Calculated properties

1. triclinic CsHHfF6 (#1): DFT-HSE06 theoretical bandgap energy 9.03 eV
2. tetragonal SrCs2F4 (#139): DFT-HSE06 theoretical bandgap energy 7.60 eV
3. monoclinic Y6C3Se2S (#12): HISS theoretical bandgap energy 0.74 eV
4. trigonal Pt2NbSe3Te3 (#156): HSE06+D3(BJ) theoretical bandgap energy 0.00 eV
5. trigonal Sn2GeSTe2 (#156), 4 GPa: DFT-PBEsol theoretical bandgap energy 0.00 eV
6. rhombohedral ScCsSeTe (#160), in the unit cell of CsYSeTe: DFT-PBEsol theoretical bandgap energy 1.14 eV
7. orthorhombic ScLuTe2BrCl (#25), -3% (001) biaxial strain: LDA (VWN) theoretical bandgap energy 0.27 eV
8. Nb3Se2Te4 (P3m1), at 1 GPa: HISS theoretical bandgap energy 0.00 eV
9. In5NP2As2 (R3m), -2.4% biaxial strain in the (0001) plane, other dimensions held: r²SCAN50 theoretical bandgap energy 1.43 eV
10. trigonal TiMg2O4 (#164), sheared by +4.5% between the [1-100] and [0001] axes: MGGAC theoretical bandgap energy 5.11 eV
11. rhombohedral ZnHf2N (#166), +2.4% (0001) biaxial strain: MS-B86bl theoretical bandgap energy 0.00 eV
12. tetragonal LiNa2OCl (#123): DFT (LDA) theoretical bandgap energy 3.14 eV
13. rhombohedral WY6O12 (#148), -3% (11-20) biaxial strain: DFT-PBEsol theoretical bandgap energy 2.99 eV
14. tetragonal Ti2YN3 (#139), 1.5 GPa: DFT-r2SCAN theoretical bandgap energy 0.00 eV
15. HfCoNiSi3 (R3m), at 4 GPa: DFT-HSE06 theoretical bandgap energy 0.00 eV
16. 6H-SiC (P63mc), at 7.5 GPa: GLLB-SC theoretical bandgap energy 3.37 eV; vs experimental value: SiC (6H, P63mc) at ambient pressure: band gap 3.03 eV